CaSr4Te5 (I4/mmm), free holes | HSE06+SOC | Seebeck coefficient α for a doping density of 1e+18/cm³ at room temperature: 455 μV K⁻¹ | Seebeck coefficient α for a doping density of 1e+19/cm³ at room temperature: 261 μV K⁻¹ | Seebeck coefficient α for a doping density of 1e+20/cm³ at room temperature: 96 μV K⁻¹ | Seebeck coefficient α for a doping density of 1e+21/cm³ at room temperature: 25 μV K⁻¹
Mg2O8Rh3 (C2/m) | DFT (r2SCAN) | average phonon wavenumber: 380 cm-1 | Debye temp. (from avg. phonon frequency): 729 K | largest phonon band gap: 11 cm-1 | zero-point vibrational energy: 70.7 meV per atom | specific heat cv at 298 K: 0.498 kJ/(kg K)
NaCl-type BiSm, mobile electrons | r2SCAN+SOC (remark: The undoped crystal's own electrons and holes change the coefficient by 10 μV/K or more up to 10²¹ per cm³ at 300 K, up to 10²¹ at 600 K and up to 10²¹ at 900 K, and the second set's often at heavier doping and lower temperature too. Those values hang on the overlap, and on giving electrons and holes the same relaxation time. r2SCAN can close a real gap. In the DFT code and without spin-orbit coupling, HSE06 gives these bands no gap) | highest power factor normalised by the relaxation time at room temperature: 1.6 ×10¹⁰ W/(m K² s) | highest power factor normalised by the relaxation time at 600 K: 6.2 ×10¹⁰ W/(m K² s) | highest power factor normalised by the relaxation time at 900 K: 13 ×10¹⁰ W/(m K² s)
LiZnSb (F-43m), electrons | HSE06+SOC | maximum power factor divided by relaxation time at room temperature with a Seebeck coefficient magnitude of at least 100 μV/K: 12 ×10¹⁰ W/(m K² s)
Cs2MoSe4 (Pnma), at 300 K | r2SCAN+rVV10 | cubic force at classical thermal amplitudes (% of harmonic): 21 | 100 × τ_4ph⁻¹/τ_total⁻¹ for heat-carrying modes: 17 | off-diagonal contribution to lattice thermal conductivity in percent: 29
BiCuLa2S5 (Pnma) | HSE06+SOC | intrinsic carrier concentration at 900 K: 1.4e+16 cm⁻³
LuMoO4 (C2/c) | PBEsol+U | high-frequency dielectric constant ε∞: 5.58 | ionic part of the relative permittivity: 14.8 | index of refraction (n): 2.36 | birefringence: 0.197 | sub-bandgap reflectance: 0.164 | electronic contribution to the polarizability: 10.0 Å³ per formula unit
C6MgN6Na4S6 (P-31c) | DFT (r2SCAN) | specific heat cv at 298 K: 0.938 kJ/(kg K)